First-principles data

Calculations on an Er-on-Cd substitution in ordered Mg$_{0.75}$Cd$_{0.25}$Te (P$\bar{4}$3m) (ordered alloy, μ(Er) = 0 eV, μ(Cd) = 0 eV, with μ = 0 for each pure element) with r2SCAN+rVV10 with HSE06 band edges + a hydrogenic model with r2SCAN's band mass (remark: the guest's 4f shell is frozen; not checked against measurements) yield a formation energy (charge 0, Fermi level at VBM) of -0.23 eV.

With r2SCAN with HSE06 band edges, we obtain for a Mg-on-Ba substitution in rhombohedral barium metatitanate (dopant-favourable growth limit, (Δμ_Mg, Δμ_Ba) = (-4.85, -5.66) eV with respect to the elements) (remark: not checked against measurements) a formation energy (charge +2, Fermi level at VBM) of 0.27 eV, a formation energy (charge 0, Fermi level at VBM) of 1.88 eV and a formation energy ΔE$_{f}$ with the Fermi level at the center of the bandgap of 1.88 eV.

With r2SCAN with HSE06 band edges, we obtain for a C interstitial defect in ordered Ga$_{0.25}$Al$_{0.75}$P (P$\bar{4}$3m) (alloy with ordered site occupancies, growth conditions best suited to forming the defect, μ_C − μ_C(elemental) = 0 eV) (remark: a lower state may be missing; not checked against measurements) a formation energy (charge +2, Fermi level at VBM) of 3.28 eV, a formation energy (charge +1, Fermi level at VBM) of 3.49 eV, a formation energy (charge 0, Fermi level at VBM) of 4.32 eV, a formation energy (charge -1, Fermi level at VBM) of 6.18 eV, a formation energy (charge -2, Fermi level at VBM) of 8.25 eV and a formation energy ΔE$_{f}$ with the Fermi level at the center of the bandgap of 4.32 eV.

Calculations on an As-on-O substitution in monoclinic hafnium(IV) oxide (at the 4e position with 3 Hf and 1 O nearest neighbours, average bond length 2.19 Å, under the growth conditions giving the lowest formation energy, Δμ(As) = -0.22 eV, Δμ(O) = -4.67 eV vs. the elemental references) with r2SCAN with HSE06 band edges (remark: not checked against measurements) yield a formation energy (charge -2, Fermi level at VBM) of 14.12 eV.

Calculations on a Sc-on-Be substitution in wurtzite beryllium monoxide (dopant-favourable growth limit, (Δμ_Sc, Δμ_Be) = (-0.91, -0.12) eV with respect to the elements) with r2SCAN with HSE06 band edges (remark: not converged with the cell's size; an unsure finite-size correction; not checked against measurements) yield a formation energy (charge -3, Fermi level at VBM) of 31.38 eV, a formation energy (charge -4, Fermi level at VBM) of 41.28 eV and a formation energy (charge -5, Fermi level at VBM) of 50.81 eV.

With r2SCAN+rVV10 with HSE06 band edges + a hydrogenic model with r2SCAN's band mass, we obtain for Br on Te's site in zinc-blende CdTe (F-43m) (in the growth that favours it most, with chemical potentials relative to the elements of -1.57 eV for Br and -1.03 eV for Te) (remark: not checked against measurements) a formation energy (charge 0, Fermi level at VBM) of 1.00 eV.

With r2SCAN+rVV10 with HSE06 band edges, we obtain for a Co-on-Pb substitution in rock-salt lead monosulfide (dopant-favourable growth limit, (Δμ_Co, Δμ_Pb) = (0, -0.32) eV with respect to the elements) (remark: not checked against measurements) a formation energy (charge +1, Fermi level at VBM) of 1.45 eV, a formation energy (charge 0, Fermi level at VBM) of 1.10 eV, a formation energy (charge -1, Fermi level at VBM) of 1.85 eV and a formation energy ΔE$_{f}$ with the Fermi level at the center of the bandgap of 1.10 eV.

With r2SCAN with HSE06 band edges, we obtain for Pb on Ge's site in alpha-quartz GeO2 (P3121) (in the growth that favours it most, with chemical potentials relative to the elements of -1.85 eV for Pb and -3.08 eV for Ge) (remark: not converged with the cell's size; not checked against measurements) a formation energy (charge +2, Fermi level at VBM) of 1.42 eV, a formation energy (charge 0, Fermi level at VBM) of 2.38 eV, a formation energy (charge -1, Fermi level at VBM) of 6.76 eV, a formation energy (charge -2, Fermi level at VBM) of 10.70 eV and a formation energy ΔE$_{f}$ with the Fermi level at the center of the bandgap of 2.38 eV.

Calculations on Se on O's site in MgAl2O4 spinel (Fd-3m) (in the growth that favours it most, with chemical potentials relative to the elements of -0.04 eV for Se and -3.33 eV for O) with r2SCAN with HSE06 band edges (remark: not checked against measurements) yield a formation energy (charge +2, Fermi level at VBM) of -0.27 eV, a formation energy (charge +1, Fermi level at VBM) of 1.38 eV, a formation energy (charge 0, Fermi level at VBM) of 3.68 eV and a formation energy ΔE$_{f}$ with the Fermi level at the center of the bandgap of 3.68 eV.

With r2SCAN with HSE06 band edges, we obtain for a Ni-on-Zn substitution in ordered Mg$_{0.5}$Zn$_{0.5}$O (Pmc2$_{1}$) (alloy with ordered site occupancies, growth conditions best suited to forming the defect, μ_Ni − μ_Ni(elemental) = 0 eV, μ_Zn − μ_Zn(elemental) = -0.75 eV) (remark: the host itself is unstable; the chemical potentials are unsure; not checked against measurements) a formation energy (charge +1, Fermi level at VBM) of -0.88 eV, a formation energy (charge 0, Fermi level at VBM) of 0.91 eV, a formation energy (charge -1, Fermi level at VBM) of 5.43 eV and a formation energy ΔE$_{f}$ with the Fermi level at the center of the bandgap of 0.91 eV.

Calculations on Pb on Sc's site in cubic Sc2O3 (Ia-3) (on the 8a site with 6 O neighbours at a mean 2.12 Å, in the growth that favours it most, with chemical potentials relative to the elements of -1.39 eV for Pb and -8.01 eV for Sc) with r2SCAN with HSE06 band edges (remark: not checked against measurements) yield a formation energy (charge +1, Fermi level at VBM) of -1.33 eV, a formation energy (charge 0, Fermi level at VBM) of 1.70 eV, a formation energy (charge -1, Fermi level at VBM) of 4.37 eV and a formation energy ΔE$_{f}$ with the Fermi level at the center of the bandgap of 1.51 eV.

With r2SCAN+rVV10 with HSE06 band edges, we obtain for a W-on-Sb substitution in BiSbTe$_{3}$ (P2/m) (alloy with ordered site occupancies, growth conditions best suited to forming the defect, μ_W − μ_W(elemental) = 0 eV, μ_Sb − μ_Sb(elemental) = -0.08 eV) (remark: an unsure finite-size correction; a lower state may be missing; not checked against measurements) a formation energy (charge -1, Fermi level at VBM) of 2.93 eV.

With r2SCAN with HSE06 band edges, we obtain for Ir on Al's site in InAl3As4 (P-43m) (an ordered alloy, in the growth that favours it most, with chemical potentials relative to the elements of -1.11 eV for Ir and -0.96 eV for Al) (remark: not checked against measurements) a formation energy (charge +2, Fermi level at VBM) of 2.04 eV, a formation energy (charge +1, Fermi level at VBM) of 2.29 eV, a formation energy (charge 0, Fermi level at VBM) of 3.06 eV, a formation energy (charge -1, Fermi level at VBM) of 4.54 eV, a formation energy (charge -2, Fermi level at VBM) of 6.36 eV and a formation energy (charge -3, Fermi level at VBM) of 9.01 eV.

Calculations on Ni on Cd's site in wurtzite CdSe (P63mc) (in the growth that favours it most, with chemical potentials relative to the elements of 0 eV for Ni and -0.7 eV for Cd) with r2SCAN+rVV10 with HSE06 band edges (remark: not checked against measurements) yield a formation energy (charge +1, Fermi level at VBM) of 0.48 eV, a formation energy (charge 0, Fermi level at VBM) of 0.73 eV, a formation energy (charge -1, Fermi level at VBM) of 2.46 eV and a formation energy ΔE$_{f}$ with the Fermi level at the center of the bandgap of 0.73 eV.